G0W0@ωB97X-D3(BJ)//ωB97X-D3(BJ) predicts that gaseous SiCl2(OH) (name: dichloro(hydroxo)silicon) (remark: not checked against measurements) has a binding energy of the occupied level numbered 13 from the HOMO, degenerate sets counted once of 19.5 eV, a binding energy of the occupied level numbered 14 from the HOMO, degenerate sets counted once of 25.4 eV, a binding energy of the occupied level numbered 15 from the HOMO, degenerate sets counted once of 26.0 eV and a binding energy of the occupied level numbered 16 from the HOMO, degenerate sets counted once of 32.3 eV. G0W0@ωB97X-D3(BJ)//ωB97X-D3(BJ) gives gaseous GaEtCl (name: chloro(ethyl)gallium) (remark: not checked against measurements) a binding energy of the occupied level numbered 13 from the HOMO, degenerate sets counted once of 24.6 eV, a binding energy of the occupied level numbered 14 from the HOMO, degenerate sets counted once of 26.4 eV and a binding energy of the occupied level numbered 15 from the HOMO, degenerate sets counted once of 26.6 eV. G0W0@ωB97X-D3(BJ)//ωB97X-D3(BJ) gives gaseous W(CO)5(NH3) (name: amminepentacarbonyltungsten) (remark: not checked against measurements) a binding energy of the occupied level numbered 13 from the HOMO, degenerate sets counted once of 18.4 eV, a binding energy of the occupied level numbered 14 from the HOMO, degenerate sets counted once of 18.9 eV, a binding energy of the occupied level numbered 15 from the HOMO, degenerate sets counted once of 29.6 eV, a binding energy of the occupied level numbered 16 from the HOMO, degenerate sets counted once of 33.2 eV and a binding energy of the occupied level numbered 17 from the HOMO, degenerate sets counted once of 34.1 eV. G0W0@ωB97X-D3(BJ)//ωB97X-D3(BJ) predicts that gaseous PMe2(NHtBu) (name: (tert-butylamino)dimethylphosphine) has a binding energy of the occupied level numbered 13 from the HOMO, degenerate sets counted once of 18.7 eV. G0W0@ωB97X-D3(BJ)//ωB97X-D3(BJ) gives gaseous WF5(OEt) (name: ethoxopentafluorotungsten) (remark: not checked against measurements) a binding energy of the occupied level numbered 13 from the HOMO, degenerate sets counted once of 17.6 eV, a binding energy of the occupied level numbered 14 from the HOMO, degenerate sets counted once of 18.0 eV, a binding energy of the occupied level numbered 15 from the HOMO, degenerate sets counted once of 18.4 eV, a binding energy of the occupied level numbered 16 from the HOMO, degenerate sets counted once of 18.6 eV, a binding energy of the occupied level numbered 17 from the HOMO, degenerate sets counted once of 21.9 eV and a binding energy of the occupied level numbered 18 from the HOMO, degenerate sets counted once of 25.3 eV. G0W0@ωB97X-D3(BJ)//ωB97X-D3(BJ) predicts that gaseous IrF3Cl (name: chlorotrifluoroiridium) (remark: not checked against measurements) has a binding energy of the occupied level numbered 13 from the HOMO, degenerate sets counted once of 15.1 eV, a binding energy of the occupied level numbered 14 from the HOMO, degenerate sets counted once of 15.4 eV, a binding energy of the occupied level numbered 15 from the HOMO, degenerate sets counted once of 16.0 eV, a binding energy of the occupied level numbered 16 from the HOMO, degenerate sets counted once of 16.1 eV, a binding energy of the occupied level numbered 17 from the HOMO, degenerate sets counted once of 16.8 eV and a binding energy of the occupied level numbered 18 from the HOMO, degenerate sets counted once of 17.3 eV. G0W0@ωB97X-D3(BJ)//ωB97X-D3(BJ) gives gaseous OsF4 (name: osmium tetrafluoride) (remark: not checked against measurements; a ground state's spin is unsure) a binding energy of the occupied level numbered 13 from the HOMO, degenerate sets counted once of 17.6 eV, a binding energy of the occupied level numbered 14 from the HOMO, degenerate sets counted once of 17.9 eV, a binding energy of the occupied level numbered 15 from the HOMO, degenerate sets counted once of 18.4 eV, a binding energy of the occupied level numbered 16 from the HOMO, degenerate sets counted once of 18.5 eV, a binding energy of the occupied level numbered 17 from the HOMO, degenerate sets counted once of 18.9 eV and a binding energy of the occupied level numbered 18 from the HOMO, degenerate sets counted once of 36.6 eV. G0W0@ωB97X-D3(BJ)//ωB97X-D3(BJ) gives gaseous Co(SiCl3)(CO) (name: carbonyl(trichlorosilyl)cobalt) (remark: not checked against measurements) a binding energy of the occupied level numbered 13 from the HOMO, degenerate sets counted once of 13.7 eV, a binding energy of the occupied level numbered 14 from the HOMO, degenerate sets counted once of 16.6 eV, a binding energy of the occupied level numbered 15 from the HOMO, degenerate sets counted once of 16.7 eV, a binding energy of the occupied level numbered 16 from the HOMO, degenerate sets counted once of 17.1 eV, a binding energy of the occupied level numbered 17 from the HOMO, degenerate sets counted once of 17.3 eV and a binding energy of the occupied level numbered 18 from the HOMO, degenerate sets counted once of 17.7 eV. G0W0@ωB97X-D3(BJ)//ωB97X-D3(BJ) gives gaseous HfCl4(OH2) (name: aquatetrachlorohafnium) (remark: not checked against measurements) a binding energy of the occupied level numbered 13 from the HOMO, degenerate sets counted once of 34.7 eV. G0W0@ωB97X-D3(BJ)//ωB97X-D3(BJ) gives gaseous VCl3(OSiMe3) (name: trichloro(trimethylsiloxo)vanadium) (remark: not checked against measurements) a binding energy of the occupied level numbered 13 from the HOMO, degenerate sets counted once of 14.0 eV, a binding energy of the occupied level numbered 14 from the HOMO, degenerate sets counted once of 14.0 eV, a binding energy of the occupied level numbered 15 from the HOMO, degenerate sets counted once of 14.6 eV, a binding energy of the occupied level numbered 16 from the HOMO, degenerate sets counted once of 14.9 eV, a binding energy of the occupied level numbered 17 from the HOMO, degenerate sets counted once of 15.0 eV and a binding energy of the occupied level numbered 18 from the HOMO, degenerate sets counted once of 15.1 eV. G0W0@ωB97X-D3(BJ)//ωB97X-D3(BJ) gives gaseous HfMe(NMe2) (name: (dimethylamido)(methyl)hafnium) (remark: not checked against measurements; the spin-orbit correction may lower a closed shell slightly too much) a binding energy of the occupied level numbered 13 from the HOMO, degenerate sets counted once of 23.1 eV and a binding energy of the occupied level numbered 14 from the HOMO, degenerate sets counted once of 27.3 eV. G0W0@ωB97X-D3(BJ)//ωB97X-D3(BJ) gives gaseous Co(MeCp)(CO) (name: carbonyl(methylcyclopentadienyl)cobalt) (remark: not checked against measurements) a binding energy of the occupied level numbered 13 from the HOMO, degenerate sets counted once of 12.7 eV, a binding energy of the occupied level numbered 14 from the HOMO, degenerate sets counted once of 12.8 eV, a binding energy of the occupied level numbered 15 from the HOMO, degenerate sets counted once of 13.4 eV, a binding energy of the occupied level numbered 16 from the HOMO, degenerate sets counted once of 13.5 eV, a binding energy of the occupied level numbered 17 from the HOMO, degenerate sets counted once of 13.6 eV and a binding energy of the occupied level numbered 18 from the HOMO, degenerate sets counted once of 14.4 eV. G0W0@ωB97X-D3(BJ)//ωB97X-D3(BJ) predicts that gaseous Ti(NHMe)(OMe)3 (name: trimethoxo(methylamido)titanium) (remark: not checked against measurements) has a binding energy of the occupied level numbered 13 from the HOMO, degenerate sets counted once of 15.3 eV, a binding energy of the occupied level numbered 14 from the HOMO, degenerate sets counted once of 15.4 eV, a binding energy of the occupied level numbered 15 from the HOMO, degenerate sets counted once of 15.9 eV, a binding energy of the occupied level numbered 16 from the HOMO, degenerate sets counted once of 21.2 eV, a binding energy of the occupied level numbered 17 from the HOMO, degenerate sets counted once of 21.7 eV and a binding energy of the occupied level numbered 18 from the HOMO, degenerate sets counted once of 26.4 eV. G0W0@ωB97X-D3(BJ)//ωB97X-D3(BJ) gives gaseous FeCl2(CO) (name: carbonyldichloroiron) (remark: not checked against measurements) a binding energy of the occupied level numbered 13 from the HOMO, degenerate sets counted once of 15.0 eV, a binding energy of the occupied level numbered 14 from the HOMO, degenerate sets counted once of 16.9 eV, a binding energy of the occupied level numbered 15 from the HOMO, degenerate sets counted once of 17.3 eV, a binding energy of the occupied level numbered 16 from the HOMO, degenerate sets counted once of 18.4 eV, a binding energy of the occupied level numbered 17 from the HOMO, degenerate sets counted once of 21.2 eV and a binding energy of the occupied level numbered 18 from the HOMO, degenerate sets counted once of 24.3 eV. G0W0@ωB97X-D3(BJ)//ωB97X-D3(BJ) predicts that gaseous Ru(allyl)Cl(CO)3 (name: (allyl)tricarbonylchlororuthenium) (remark: not checked against measurements) has a binding energy of the occupied level numbered 13 from the HOMO, degenerate sets counted once of 17.1 eV, a binding energy of the occupied level numbered 14 from the HOMO, degenerate sets counted once of 19.1 eV, a binding energy of the occupied level numbered 15 from the HOMO, degenerate sets counted once of 19.5 eV, a binding energy of the occupied level numbered 16 from the HOMO, degenerate sets counted once of 19.5 eV, a binding energy of the occupied level numbered 17 from the HOMO, degenerate sets counted once of 22.4 eV and a binding energy of the occupied level numbered 18 from the HOMO, degenerate sets counted once of 22.9 eV. G0W0@ωB97X-D3(BJ)//ωB97X-D3(BJ) gives gaseous (SiMe2O)3 (name: hexamethylcyclotrisiloxane) a binding energy of the occupied level numbered 13 from the HOMO, degenerate sets counted once of 16.2 eV and a binding energy of the occupied level numbered 14 from the HOMO, degenerate sets counted once of 18.1 eV.